Formula	Symmetry	Theory	Result
MgSeF6	P2_1/c	r2SCAN	hole effective mass along b 5.9 m₀; hole eff. mass (5° from ab-plane normal) 12 m₀; m_h* (5° from a) 34 m₀
Zr2Cr3Fe	C2/m	r2SCAN	main component V_zz of the EFG tensor at Zr 1.09 ×10²¹ V/m²; asymmetry parameter η of the Zr EFG tensor 0.55; Zr NQCC (absolute value) 4.63 MHz; highest Zr NQR frequency 1.32 MHz; main component V_zz of the EFG tensor at Fe -3.40 ×10²¹ V/m²; asymmetry parameter η of the Fe EFG tensor 0.57